Simulation summary

With r2SCAN with semicore states, we obtain for an O atom (bonded to 1 In, 1 Ga and 1 Zn at 1.83 to 2.15 Å) in InGaZnO4 quenched into the amorphous state at 3 K ps⁻¹ (defect-free, melt-quenched sample 7) (remark: such values missed their lab check; a learned potential made the glass) a ¹⁷O quadrupolar coupling constant C_Q of 4.27 MHz.